Calculated properties

Crystal	System	Method	Remark	Transition level above valence band of 4H-SiC (0/-1) [eV]	Transition level above valence band of 4H-SiC (-1/-2) [eV]
C vacancy near the interface of SiO2 on 4H-SiC(11-20)	5.3 Å into the 4H-SiC from interface 2, at a site bonded to 4 Si	TASK	one site in one model; a metastable level in HSE06; the same calculation in HSE06 missed its lab check	2.61	2.35